First-principles data

Compound & Symmetry & Theory & in-plane (ab) electron effective mass [m0] & Electron m* (∥ c) [m0] \\
\hline
tetragonal Tl2EuP4O12 & I-4, no. 82 & r2SCAN meta-GGA & 3.6 & 0.77 \\
cerium copper tin sulfide Ce$_{3}$CuSnS$_{7}$ & P6$_{3}$ & r2SCAN meta-GGA & 27 & 6.1 \\